Calculated properties

Ba₂SrZr₂SnO₉ (P3m1, trigonal), -1% (0001) biaxial strain by PBE0@PBE => computed band-gap energy 6.5 eV